DFT results

## ErSb–GaN (0001) interface
r2SCAN with HSE06 band edges results
remark: this method failed its lab check; 4f levels left out
electron injection barrier: 0.61 eV
hole injection barrier: 2.54 eV